compound	symmetry	functional	result
CaMgInSiAs	P3m1	DFT-r2SCAN	volume per atom 23.8 Å³ per atom
Er<sub>6</sub>NiI<sub>10</sub>	P-1	r²SCAN+rVV10	crystallographic density D<sub>x</sub> 6.44 g cm⁻³; decomposition energy ΔE<sub>d</sub> (compound minus competing phases) -14 meV per atom
Ge<sub>5</sub>O<sub>8</sub>	P2<sub>1</sub>/c	a learned potential, on slabs that it relaxed and DFT didn't	mean surface energy γ of the equilibrium morphology (slabs relaxed by ML force field, not by DFT) 0.39 J/m2; fractional contribution of the dominant facet family to the Wulff surface area, using MLFF-relaxed rather than DFT-relaxed slabs 73 %; equilibrium morphology flatness from MLFF-optimised slabs without DFT re-optimisation 4.67; elongation of the equilibrium crystal shape from slabs relaxed with a machine-learned potential rather than DFT 1.28; equilibrium morphology sphericity (slabs optimised by ML potential, not by DFT) 0.60
Bi<sub>3</sub>Sb<sub>2</sub>Br<sub>2</sub>F<sub>13</sub>	Cc	r²SCAN+rVV10	total magnetic moment per atom 0.00 μ_B/atom